Calculated properties

Calculations on CH2OH on Mo(110) with preadsorbed ethylbenzene (1.7 molecules/nm²) (1.75 nm² cell, PhEt: ethylbenzene) with rev-vdW-DF2 (remark: the search may have missed a lower arrangement of the layer) yield a nearest surface Mo distance from adsorbate C of 2.24 angstrom, a nearest surface Mo distance from adsorbate H of 2.16 angstrom, a nearest surface Mo distance from adsorbate O of 2.27 angstrom, a maximum C–H bond distance in the adsorbate of 1.14 angstrom, a r(C–O) within the adsorbate of 1.50 angstrom and a r(O–H) within the adsorbate of 0.98 angstrom.